Simulation summary

Within PBEsol, the band of the Si-O stretch of OH bonded to Si (mixed with the motion of the slab's own bonds; bend of OH bonded to Si; 7 modes per cell) at the reacting site after the step Sn-O-H* + HfCl4 → Sn-O-HfCl3* + HCl (earlier: SnCl4 binds at O-H and loses Cl as HCl, then H2O replaces the grafted group's Cl with OH, releasing HCl (three times)) on α-cristobalite SiO₂(101) surface with 4.9 single silanol groups per nm² (cell covering 1.6 square nanometres) (remark: the product may have lower forms) is found to have an average bond length for the stretching mode of 1.628 angstrom.